Calculated properties

crystal, space group, method, remark, top optical phonon [cm⁻¹]
intermetallic W2Mo4RuCu, Pmmm, GGA-PBEsol, without LO-TO splitting, 276